Calculated properties

crystal; space group; case; theory; result
K2CdGeSe4; I-42m; -; r²SCANh; volume 27.7 Å³ per atom
orthorhombic AcHO; Pnma, no. 62; (100) face; DFT (r2SCAN); ionization potential 5.04 eV